Computed values

With hybrid DFT (HSE06), we obtain for the PbSn4SeTe4 (100) surface [I4/mmm] (4.4 Å thin film) a computed smallest direct gap of 1.582 eV.